crystal; symmetry; system; functional; remark; result
corundum (alumina); -; calcium–hydrogen defect pair (Ca_Al–Hᵢ), charge -1, spin 1/2, about C1 symmetry, nucleus: Ca with 6 O at 2.07 to 2.29 Å, part of the defect, 2.71 Å from the atom with the most spin; HSE06; this charge is never the stable one; "⁴³Ca nuclear quadrupole coupling constant -4.03 MHz; asymmetry parameter of the electric-field-gradient (EFG) tensor 0.30; net unpaired spin inside the atomic Voronoi polyhedron -0.002 electrons; net s-electron spin within the atom's projector augmented-wave sphere -0.001 electrons; d-projected spin magnetization within the atom's PAW sphere -0.002 electrons"
monoclinic ZrO2; P21/c; Ca on Zr's site next to N on O's site, charge +2, spin 1/2, on the O site with 3 Zr at a mean 2.09 Å, about C1 symmetry, nucleus: Ca with 6 O at 2.17 to 2.37 Å and 1 N at 2.94 Å, part of the defect, 2.94 Å from the atom with the most spin; DD-PBE0 on HSE06 geometries; -; "⁴³Ca nuclear quadrupole coupling constant -3.19 MHz; net unpaired spin inside the atomic Voronoi polyhedron -0.001 electrons"